First-principles data

Crystal & Symmetry & Case & Method & Result \\
\hline
As$_2$GeTe$_4$ & R-3m & two-dimensional (2D) nanosheet, 1L & rVV10 & EA 4.4 eV \\
GeO & Imm2 & - & HSE06 & calculated energy gap 3.2 eV \\
Sr2YS3 & P-3m1 & - & HSE06 & D(E) averaged from about 0.2 eV below to about 0.2 eV above E$_F$ 0.221 states/eV per atom \\
In$_3$Zn$_2$ & P4/mbm & - & PET-OMat-S (machine-learned potential) & lowest ω$_{opt}$(Γ) (< 0 if imaginary) 26.78 cm-1 \\